Computed values

* ordered GaP₀.₅Sb₀.₅ (space group No. 156): LDA mean density of states in a window of roughly ±0.2 eV centred on E_F 0.051 states/eV per atom